Calculated properties

PBE run on half-Heusler YPdBi finished: longitudinal speed of sound in a polycrystal = 3.802 km/s, transverse speed of sound in a polycrystal = 2.046 km/s, elastic Debye temperature = 231.3 K